First-principles data

MgCd3Te4 in P-4m2, lattice fixed to that of MgZn3Te4
functional: LDA
reciprocal of the direction-averaged inverse hole effective mass: 0.230 m_e

ZnGeF6 in P-31c
functional: r2SCAN
remark: doubtful
reciprocal of the direction-averaged inverse hole effective mass: 5.489 m_e

NaLiZrF6 in P312, lattice fixed to that of NaLiTiF6
functional: LDA
reciprocal of the direction-averaged inverse hole effective mass: 1.957 m_e

Ga2Al2PSb3 in C2
functional: r2SCAN
reciprocal of the direction-averaged inverse hole effective mass: 0.191 m_e
G_VRH: 37.67 GPa
Hill-averaged Young's modulus: 93.93 GPa
VRH Poisson's ratio: 0.247
empirically estimated Vickers hardness: 5.688 GPa

Mg2Cd5S5Se2 in Cm
functional: r2SCAN
reciprocal of the direction-averaged inverse hole effective mass: 0.485 m_e
median energy of optical excitations: 6.216 eV

Te2SbAsCl2 in Cm
functional: rVV10
reciprocal of the direction-averaged inverse hole effective mass: 0.576 m_e
G_VRH: 15.44 GPa
Hill-averaged Young's modulus: 39.50 GPa
VRH Poisson's ratio: 0.279

Ge4SSe3 in Pm, +2% uniaxial strain parallel to [010]
functional: rev-vdW-DF2
reciprocal of the direction-averaged inverse hole effective mass: 0.436 m_e
strain energy Es: 1.374 meV/atom
uniaxial normal stress (compression negative): 0.970 GPa

SrLa2SnO6 in R3, under biaxial strain of +1% in the (0001) plane
functional: PBEsol
reciprocal of the direction-averaged inverse hole effective mass: 1.616 m_e
strain energy Es: 2.115 meV/atom
mean in-plane normal stress in the tension-positive convention: 2.286 GPa